First-principles data

bare Ru(0001), reaction Ru(cymene)(chd) → C16H21Ru* + H* (by C-H scission; Ru(cymene)(chd) = (1,3-cyclohexadiene)(p-cymene)ruthenium) at a full inhibitor layer of aniline (bound by aniline → C6H6N* + ½ H2; 1.9 per nm²), less one molecule per cell,, 1.57 nm² cell, gas at 10 Pa by transition-state theory on rev-vdW-DF2//r²SCAN+rVV10 (remark: not checked against measurements; a higher saddle may lie on the way; crowded by its periodic images; with estimated vibrations) => Arrhenius activation energy E_a with the adsorbed state as initial state, T = 250 °C 0.36 eV, base-10 logarithm of the unimolecular rate constant from the adsorbed state in s⁻¹ at 250 °C 9.7
a-Si₃N₄ with 4.3 NH₂/nm² and 4.3 NH/nm², reaction NH2* + Si(OH)(OtBu)3 → C12H27O4Si* + NH3 (Si(OH)(OtBu)3 = tris(tert-butoxy)(hydroxy)silane), 1.16 nm² periodic slab, gas held at 10 Pa by transition-state theory on rev-vdW-DF2//r²SCAN+rVV10 (remark: this method missed its lab check on sticking probabilities; a lower path may exist; crowded by its periodic images; its edge-sharing tetrahedra may be unusually reactive; one patch of a glass that a learned potential made; the slab has a lower form; with estimated vibrations) => Arrhenius activation energy E_a with the adsorbed state as initial state, T = 250 °C 1.17 eV, base-10 logarithm of the unimolecular rate constant from the adsorbed state in s⁻¹ at 250 °C -0.1, log10 of the backward rate constant (s⁻¹) at 250 °C 1.9, log10 of the reaction probability at 250 °C -7.9
hydroxylated m-ZrO₂(1̄11) slab carrying 4.5 bridging OH per nm², reaction [C4H10O3P]H* + Ru(EtCp)2 → [C4H10O3P]Ru(EtCp)* + EtCpH (Ru(EtCp)2 = bis(ethylcyclopentadienyl)ruthenium) at a full inhibitor layer of butylphosphonic acid (bound by BuPO3H2 + OH* → PC4H10O3* + H2O; 4.5 per nm²), less one molecule per cell,, 1.33 nm² periodic slab, gas held at 10 Pa by transition-state theory on ωB97M-V//r²SCAN+rVV10 (remark: not checked against measurements; from a constrained structure, not a true saddle; the reference layer relaxed to a lower form; with estimated vibrations) => Arrhenius activation energy E_a with the adsorbed state as initial state, T = 250 °C 3.30 eV, base-10 logarithm of the unimolecular rate constant from the adsorbed state in s⁻¹ at 250 °C -19.3, log10 of the backward rate constant (s⁻¹) at 250 °C 1.4, log10 of the reaction probability at 250 °C -27.8
bare TiN(100), reaction MoOF4 → MoOF3* + F* at a full inhibitor layer of acetylacetone (enol) (bound by Hacac → C5H7O2* + ½ H2; 3.4 per nm²), 1.78 nm² cell, gas at 10 Pa by transition-state theory on rev-vdW-DF2//r²SCAN+rVV10 (remark: not checked against measurements; each molecule is taken to wait as the bound ion; its electronic state is in doubt; the adsorbed precursor is ionized, so this holds only at about one per cell; with estimated vibrations) => Arrhenius activation energy E_a with the adsorbed state as initial state, T = 400 °C 1.76 eV, base-10 logarithm of the unimolecular rate constant from the adsorbed state in s⁻¹ at 400 °C -2.4, log10 of the site-normalized forward reaction rate in s⁻¹ at 400 °C, treating the reaction as irreversible -4.5